Calculated properties

- tetragonal Al1 H1 O3 Sr2 [No. 107], neutral Sr vacancy (next to 4 H and 5 O), periodic cell with 35 atoms: r2SCAN meta-GGA cell spin magnetic moment 2 Bohr magnetons, highest spin magnetic moment among all atomic sites 0.216 Bohr magnetons
- orthorhombic lithium manganese oxide (LiMnO2) [No. 70], Li-site Cd, sublattice concentration 1/8: TM cell spin magnetic moment 0.999 Bohr magnetons, highest spin magnetic moment among all atomic sites 4.347 Bohr magnetons
- orthorhombic WO3 [No. 60], W-site vanadium, sublattice concentration 1/8: DFT (PBEsol) (remark: doubtful) cell spin magnetic moment 0.333 Bohr magnetons, highest spin magnetic moment among all atomic sites 0.064 Bohr magnetons
- monoclinic As1 Cu1 F5 [No. 15], F-site O (next to 1 As), sublattice concentration 1/20: rVV10 (remark: not the ground state) cell spin magnetic moment 5 Bohr magnetons, highest spin magnetic moment among all atomic sites 0.958 Bohr magnetons
- monoclinic NiC4N2H8O4 [No. 12], O-site Cl, sublattice concentration 1/8: r2SCAN meta-GGA cell spin magnetic moment 5 Bohr magnetons, highest spin magnetic moment among all atomic sites 1.674 Bohr magnetons
- MgZnO2 [P2/m], N substituting for O (next to 4 Mg and 2 Zn), 1 in 16: DFT (PBEsol) cell spin magnetic moment 1 Bohr magnetons, highest spin magnetic moment among all atomic sites 0.409 Bohr magnetons
- monoclinic F4 Ir1 O2 Rb2 [No. 12], O-site Se, sublattice concentration 1/8: r2SCAN+rVV10 cell spin magnetic moment 4 Bohr magnetons, highest spin magnetic moment among all atomic sites 0.552 Bohr magnetons
- orthorhombic Cu1 O3 Si1 [No. 51], Cu-site B, sublattice concentration 1/8: r2SCAN+rVV10 (remark: not the ground state) cell spin magnetic moment 6 Bohr magnetons, highest spin magnetic moment among all atomic sites 0.709 Bohr magnetons
- spinel ZnGa2O4, Zn-site Ir, sublattice concentration 1/4: r2SCAN meta-GGA cell spin magnetic moment 3 Bohr magnetons
- monoclinic ordered In0.5Ga0.5N [No. 9], In-site Cd (site 1 of 2), sublattice concentration 1/12: HSE06 hybrid DFT (remark: doubtful) cell spin magnetic moment 1 Bohr magnetons
- trigonal indium aluminum arsenide (In5AlAs6) [No. 157], neutral As vacancy (site 3 of 3), periodic cell with 36 atoms: HSE06 hybrid DFT (remark: doubtful) cell spin magnetic moment 0.250 Bohr magnetons, highest spin magnetic moment among all atomic sites 0.020 Bohr magnetons
- hexagonal Al1 As1 C2 Mn4 [No. 187], C-site N, sublattice concentration 1/8: HSE06 hybrid DFT cell spin magnetic moment 41.38 Bohr magnetons, highest spin magnetic moment among all atomic sites 3.063 Bohr magnetons